formula & space group & system & method & remark & result & lab value \\
\hline
ordered ZrS$_{1.5}$Se$_{0.5}$ & - & substitutional P impurity at the S site (site 1 of 3) in a sheet, site fraction 1/18 & r2SCAN meta-GGA & - & work function 6.59 eV & - \\
Pb$_{6}$SSe$_{2}$Te$_{3}$ & P3m1, trigonal & neutral Pb vacancy (site 4 of 6), 36-atom cell, μ$_{i}$ = μ$_{i}$(pure element) & r2SCAN meta-GGA & - & defect formation energy 2.23 eV & - \\
SnAl$_{2}$O$_{4}$ & Ama2, orthorhombic & neutral Cu interstitial, supercell of 42 atoms & DFT-LDA & - & net spin moment of the cell 0.996 μB; largest spin moment on one atom 0.342 μB & - \\
Hg6SeTe5 & P2 & - & r2SCAN0 & - & calculated widest gap near the Fermi level 2.107 eV; calculated gap between filled and empty levels 2.107 eV & - \\
Sr$_{8}$Cu$_{7}$Pd & P$\bar{6}$m2, hexagonal & distant dopant pair & r2SCAN meta-GGA & - & lattice constant a 8.623 Å; lattice constant c 15.69 Å; shortest distance between the two Pd atoms 4.979 Å & - \\
MnIr$_{2}$Al$_{4}$ & R$\bar{3}$m, rhombohedral & (0001)-oriented surface, film thickness 6.7 Å & optB88-vdW & doubtful & net moment 0.44 μB/atom & - \\
LiNbO$_{3}$ & Pm, monoclinic & substitutional F impurity at the O site (2-fold site), site fraction 1/18 & DFT (PBEsol) & - & calculated widest gap near the Fermi level 1.927 eV; calculated gap between filled and empty levels 0.000 eV & undoped LiNbO3 (R3c): band gap 4.0 eV (approximate) \\
SrPbPt$_{2}$F$_{12}$ & R$\bar{3}$m, rhombohedral & - & SevenNet-0 (machine-learned potential) & - & energy of mixing from PbPtF6 and SrPtF6 in the R-3m structure -0.862 meV/atom & - \\